DFT results

Q: What does the learned potential PET-MAD, at its own relaxed structure and not DFT's give for SrCuO3 [Pm-3m]?
A: The volume in a learned potential, at its own relaxed structure is 11.27 Å³ per atom, the formation energy in a learned potential, at its own relaxed structures is -1.533 eV per atom and the energy above rivals in a learned potential, at its own relaxed structures is 123 meV per atom.